orthorhombic Ge2 Ni3 in Pmmn
functional: r2SCAN
frequency increase Δω of the highest Raman mode on a linear contraction of 1%: 20.3 cm^-1

Co2AlGe2 in P-3m1
functional: r2SCAN
frequency increase Δω of the highest Raman mode on a linear contraction of 1%: 12.5 cm^-1

BeGa2GeN4 in I-42m
functional: r2SCAN
frequency increase Δω of the highest Raman mode on a linear contraction of 1%: 25.5 cm^-1

MnP-type NiSi in Pnma
functional: r2SCAN
frequency increase Δω of the highest Raman mode on a linear contraction of 1%: 17.7 cm^-1

tetragonal Al1 Ge2 Ru2 in P-4c2
functional: r2SCAN+rVV10
frequency increase Δω of the highest Raman mode on a linear contraction of 1%: 27.1 cm^-1

orthorhombic Os4 Si3 in Pnma
functional: PBEsol
frequency increase Δω of the highest Raman mode on a linear contraction of 1%: 21.4 cm^-1

W5Si3-type pentavanadium trisilicide
functional: r2SCAN
frequency increase Δω of the highest Raman mode on a linear contraction of 1%: 20.5 cm^-1

tetragonal Be1 Nb5 Si2 in I4/mcm
functional: r2SCAN
frequency increase Δω of the highest Raman mode on a linear contraction of 1%: 18.2 cm^-1

orthorhombic rhodium germanide in Pnma
functional: r2SCAN
frequency increase Δω of the highest Raman mode on a linear contraction of 1%: 12.7 cm^-1

tetragonal Re1 Si3 V4 in I4/mcm
functional: r2SCAN
frequency increase Δω of the highest Raman mode on a linear contraction of 1%: 22.1 cm^-1

trigonal Ge2 Ir3 in P-3m1
functional: r2SCAN
frequency increase Δω of the highest Raman mode on a linear contraction of 1%: 11.1 cm^-1

monoclinic Al3 Be2 Ir5 Mn2 Se16 in P2/m
functional: r2SCAN
frequency increase Δω of the highest Raman mode on a linear contraction of 1%: 27.8 cm^-1